compound	space group	case	theory	remark	surface energy [J/m^2]
CaScPt₂Al	I4̄m2	(100) surface, slab thickness = 12.5 Å	HSEsol	doubtful: it includes the strain energy of another functional's geometry	1.25